1. rhombohedral SrMo2N2 (No. 166): GGA-PBEsol magnetic moment per atom 0.00 Bohr magnetons per atom
2. rhombohedral KSnAs (No. 160): HSE06+D3 theoretical direct band gap 1.21 eV, density ρ 4.34 g/cm3, decomposition energy (negative if stable) 9 meV/atom
3. Li4SrSb2 (P63/mmc), temperature: 600, bands: hse06, doping: 20: r²SCAN's bands fitted to HSE06's (with spin-orbit coupling) signed HSE06+SOC energy gap of the underlying bands (negative = overlap) 0.90 eV
4. hexagonal Na2BaCu3P3 (No. 187): r²SCAN+rVV10, from the optical spectrum free-carrier plasma energy 4.19 eV
5. cubic YRh2 (No. 227): r²SCAN energy width of the hyperbolic regime 0.00 eV, chroma C* 5, lightness index L* 83, a* 5, b* value 0.00, lowest of the three principal plasma energies 3.70 eV
6. orthorhombic Sc3BeC4 (No. 71): GGA-PBEsol magnetic moment per atom 0.00 Bohr magnetons per atom
7. orthorhombic Pt4Ge (No. 65): GGA-PBEsol density ρ 17.85 g/cm3, density of states at the Fermi level 0.50 per eV per atom
8. MgBi (P-3m1): r²SCAN magnetic moment per atom 0.00 Bohr magnetons per atom